Calculated properties

Compound	Symmetry	Case	Functional	Result
orthorhombic Re₃TcC₂	Pmc2₁, #26	-	r²SCAN	density ρ 16.44 g/cm³; formation energy with respect to competing phases -4 meV atom⁻¹; energy of cohesion 7.44 eV atom⁻¹; electronic density of states at the Fermi level N(E_F) 0.25 per eV per atom
hexagonal LuNi₃Rh₃As₄	P6̄m2, #187	pair: Ni Rh	a learned potential	minimum ΔE_swap for one atom pair (MLIP energies and geometries, no DFT relaxation) 0.14 eV; E(lowest other ordering) − E(crystal) from an ML potential (ML-relaxed cells without DFT relaxation, smallest cells only unless clearly negative in another) 14 meV atom⁻¹